Calculated properties

* Ge₄SSe₂Te (No. 119): WC (remark: doubtful: it includes the strain energy of another functional's geometry) ΔE_f -0.18 eV per atom
* CaMg₂Co (No. 63): r2SCAN ΔE_f 0.18 eV per atom